Computed values

* NH2 on unpassivated, bare Al(111), non-dissociative adsorption, θ = 0.91 nm⁻²: RPA@PBEsol//r2SCAN+rVV10 (remark: not checked against measurements) ΔE_ads (negative means binding) -3.03 eV
* acetic acid adsorbed on Ge(100)-(2×1), with one H on each dimer atom, non-dissociative adsorption, θ = 0.78 nm⁻²: HSE06-D3//r2SCAN+rVV10 (remark: not checked against measurements) ΔE_ads (negative means binding) -0.39 eV
* ZnEt2 adsorbed on a free monolayer of WS2, non-dissociative adsorption, θ = 0.72 nm⁻²: ωB97M-V//r2SCAN+rVV10 (remark: not checked against measurements) ΔE_ads (negative means binding) -0.60 eV
* Zn(C5H7O2)2 on hydroxylated α-Al2O3(0001) with 15.3 bridging OH per nm², non-dissociative adsorption, θ = 0.73 nm⁻²: ωB97M-V//r2SCAN+rVV10 (remark: not checked against measurements) ΔE_ads (negative means binding) -2.08 eV